Simulation summary

CH<sub>3</sub>CO on Ru(0001) by optB88-vdW//rev-vdW-DF2 (remark: the same calculation in rev-vdW-DF2 missed its lab check) → reaction energy to form it from the gases CH<sub>4</sub>, H<sub>2</sub>O and H<sub>2</sub> 1.32 eV
BH2 adsorbed on Mo(110) precovered with 5.3 Cl per nm², 1.12 nm² cell by rev-vdW-DF2 (remark: this method missed its lab check on clean surfaces; the layer rearranges into a higher form than its reference, and a lower one may exist) → formation energy referenced to gas-phase BH<sub>3</sub> and H<sub>2</sub> -2.10 eV, adsorption energy difference from the bare surface (positive if weaker) 0.37 eV